Calculated properties

With PBEsol, we obtain for Cu4Hg2SnGeO8 in Amm2 a formation enthalpy of -0.8 eV per atom.
Calculations on FeRuZrSi in F-43m with optPBE-vdW yield a computed VBM–CBM gap of 0.3 eV.